{"compound": "WOs3", "space_group": "P63/mmc", "method": "PBEsol", "mean linear thermal expansion coefficient at room temperature (full QHA, PBEsol) [10⁻⁶/K]": 5.2, "proportion of the positive thermal expansion contribution cancelled by negative-Grüneisen phonons at room temperature in PBEsol [%]": 0.00}
{"compound": "Ti₂GaC MAX phase(202̄1) surface", "space_group": "P6₃/mmc, no. 194", "method": "r²SCAN", "γ_surf [J/m^2]": 2.13}
{"compound": "tetragonal La₂InO", "space_group": "P4/nmm, no. 129", "method": "r²SCAN", "shear modulus G [GPa]": 11, "Young's modulus (Y) [GPa]": 32}
{"compound": "orthorhombic RbBa₃O₂(010) surface", "space_group": "Cmcm, no. 63", "method": "r²SCAN", "γ_surf [J/m^2]": 0.11}
{"compound": "tetragonal HfTe", "space_group": "P4/nmm, no. 129", "method": "r²SCAN", "r2SCAN resistivity of a square wire of width 8 nm at room temperature [uOhm cm]": 99.4}
{"compound": "orthorhombic CaGeBi", "space_group": "Cmcm, no. 63", "method": "rev-vdW-DF2", "net magnetization [μB/atom]": 0.00}
{"compound": "trigonal BeGaAsTe", "space_group": "P3m1, no. 156", "method": "HSEsol", "computed E_g [eV]": 1.55}
{"compound": "α-gallium nitride", "system": "temperature: 500", "method": "Boltzmann equation in r2SCAN", "lattice thermal conductivity (κ_xx + κ_yy + κ_zz)/3 at 500 K (r2SCAN, BTE) [W m⁻¹ K⁻¹]": 125.62, "worst-direction phonon thermal conductivity k_ph at 500 K (Boltzmann transport, r2SCAN) [W m⁻¹ K⁻¹]": 125.42, "lattice thermal conductivity anisotropy ratio κ_max/κ_min at 500 K (BTE, r2SCAN)": 1.00, "⟨Γ/ω⟩ (phonon BTE, r2SCAN, 500 K) [%]": 0.35, "relative coherence contribution to the lattice thermal conductivity at 500 K (BTE, r2SCAN) [%]": 0.06}
{"compound": "monoclinic TiGe₇O₁₆", "space_group": "P2, no. 3", "method": "r²SCAN", "ρ_calc [g/cm³]": 6.06, "energy relative to competing phases [meV/atom]": 40, "atomisation energy per atom [eV atom⁻¹]": 5.19}
{"compound": "WMoSe4", "space_group": "P-6m2", "system": "carriers: holes", "method": "a thermal average over PBEsol's bands (fitted to HSE06's, with spin-orbit coupling)", "conductivity effective mass of holes from the HSE06 band structure [mₑ]": 0.524}
{"compound": "MgHfH4", "space_group": "P63mc", "method": "r²SCAN", "volume [Å^3/atom]": 8.6}
{"compound": "cubic LiCuTe", "space_group": "F4̄3m, no. 216", "method": "HSE06", "computed minimum direct band gap [eV]": 2.09}
{"compound": "tetragonal SrLa₂O₄", "space_group": "I4̄2d, no. 122", "method": "r²SCAN", "high-frequency dielectric constant ε_∞": 4.55, "wavenumber of the lowest optical phonon at the Γ point [cm⁻¹]": 70, "top of the phonon spectrum at Γ with the LO–TO correction applied [cm⁻¹]": 525, "mean polar phonon frequency [cm⁻¹]": 153}
{"compound": "orthorhombic Be₃Se₂S", "space_group": "Cmc2₁, no. 36", "system": "temperature: 300", "method": "HSE06", "HSE06 lattice thermal conductivity κ_lat in the c direction at room temperature from the phonon Boltzmann equation [W m⁻¹ K⁻¹]": 50.61}
{"compound": "Pb3Cd2O8", "space_group": "P63mc", "method": "r²SCAN", "net magnetization [μB/atom]": 0.00}
{"compound": "monoclinic LiCuAsP₃", "space_group": "P2₁, no. 4", "system": "temperature: 600, bands: hse06, carriers: holes, doping: 19", "method": "r2SCAN's bands fitted to HSE06's (with spin-orbit coupling)", "band-gap energy of the bands employed, from HSE06 with spin-orbit coupling (SOC) [eV]": 1.52}
{"compound": "ScBeCF", "space_group": "R-3m", "system": "temperature: 300", "method": "r2SCAN+rVV10", "lattice thermal conductivity along the c axis at room temperature (BTE, r2SCAN) [W m⁻¹ K⁻¹]": 4.15}
{"compound": "cubic Ra₄Ba₄PtHf₇O₂₄", "space_group": "P4̄3m, no. 215", "method": "HSE06", "computed E_g [eV]": 3.58}
{"compound": "Mo5Si2As", "space_group": "Fmmm", "method": "r²SCAN", "shear modulus G [GPa]": 102, "Young's modulus (Y) [GPa]": 268}
{"compound": "trigonal MgGa₂WO₄Se₂", "space_group": "P3m1, no. 156", "method": "r2SCAN+rVV10", "ρ_calc [g/cm³]": 6.72, "energy relative to competing phases [meV/atom]": 127, "atomisation energy per atom [eV atom⁻¹]": 5.08}
{"compound": "Tl₂Ru₂O₇ pyrochlore(111) surface", "method": "r²SCAN", "γ_surf [J/m^2]": 1.01}
{"compound": "LuBiTe3", "space_group": "Fddd", "system": "(101) surface", "method": "r²SCAN", "γ_surf [J/m^2]": 0.25}
{"compound": "monoclinic Cu₃In₂AlO₆", "space_group": "C2/m, no. 12", "method": "r²SCAN", "static dielectric constant": 8.6}
{"compound": "tetragonal Cs₃LiMgSe₂I₂(001) surface", "space_group": "I4̄m2, no. 119", "method": "r2SCAN+rVV10", "γ_surf [J/m^2]": 0.35}